Simulation summary

[r2SCAN+rVV10 with HSE06 band edges] BaZrO₃(100) covered by NbRu(111), coincidence cell 2 (remark: this method failed a lab check: a barrier's change between two metals on one substrate): n-type Schottky barrier = 1.09 eV, p-type Schottky barrier = 3.59 eV